HfSn3S5Se3 in Pm, No. 6, bismuth dopant on a tin site (site 2 of 3), 1 in 9 by DD-PBE0 (remark: doubtful) → theoretical largest energy gap near the Fermi level 0.277 eV, theoretical ε(lowest unoccupied) − ε(highest occupied) 0.277 eV, net magnetic moment of the simulation cell (spin only) 1 Bohr magnetons
hexagonal elpasolite Cs2NaGaF6 by HSE06 hybrid DFT → theoretical largest energy gap near the Fermi level 8.466 eV, theoretical ε(lowest unoccupied) − ε(highest occupied) 8.466 eV
RbIn5S8 in C2/m, No. 12, arsenic dopant on a sulfur site (site 2 of 4), 6.25% As by TASK → theoretical largest energy gap near the Fermi level 2.160 eV, theoretical ε(lowest unoccupied) − ε(highest occupied) 0.000 eV
GeS2 in P42/nmc, No. 137, beryllium dopant on a germanium site, 1 in 8 by TASK → theoretical largest energy gap near the Fermi level 2.246 eV, theoretical ε(lowest unoccupied) − ε(highest occupied) 0.000 eV; vs measured: undoped GeS2 (amorphous, glass): optical gap = 3.2 eV (approximate)
Pb3Cd5S6Te2 in Cm, No. 8, selenium dopant on a sulfur site (site 2 of 6), 1 in 12 by B3LYP → theoretical largest energy gap near the Fermi level 1.974 eV, theoretical ε(lowest unoccupied) − ε(highest occupied) 1.974 eV
SrHF in P4/nmm, Cl substituting for F, 1 in 8 by r²SCAN+rVV10 → theoretical largest energy gap near the Fermi level 3.128 eV, theoretical ε(lowest unoccupied) − ε(highest occupied) 3.128 eV
Sb6SeTe8, neutral antimony vacancy (next to 1 Se and 5 Te) in a sheet, 30-atom cell by DFT-LDA → theoretical largest energy gap near the Fermi level 0.298 eV, theoretical ε(lowest unoccupied) − ε(highest occupied) 0.000 eV
Sc5Al3N8 in P-4 by HSE06 hybrid DFT → theoretical largest energy gap near the Fermi level 3.699 eV, theoretical ε(lowest unoccupied) − ε(highest occupied) 3.699 eV
Cd4Zn4S7Se in P3m1, In substituting for Zn (site 3 of 4), 1 in 12 by HSE06 hybrid DFT → theoretical largest energy gap near the Fermi level 1.528 eV, theoretical ε(lowest unoccupied) − ε(highest occupied) 0.000 eV
Zn6S2Se3Te in Cm, No. 8, bromine dopant on a selenium site (site 2 of 3), 1 in 9 by DFT-LDA → theoretical largest energy gap near the Fermi level 0.881 eV, theoretical ε(lowest unoccupied) − ε(highest occupied) 0.000 eV
YSc2AlN4 in R-3m, No. 166, neutral nitrogen vacancy (next to 3 Sc and 3 Y), 32-atom cell by HSE06 hybrid DFT → theoretical largest energy gap near the Fermi level 0.648 eV, theoretical ε(lowest unoccupied) − ε(highest occupied) 0.000 eV
LiOsCl6 in C2/m, No. 12, neutral chlorine-on-lithium antisite, 32-atom cell by r2SCAN meta-GGA → theoretical largest energy gap near the Fermi level 0.827 eV, theoretical ε(lowest unoccupied) − ε(highest occupied) 0.827 eV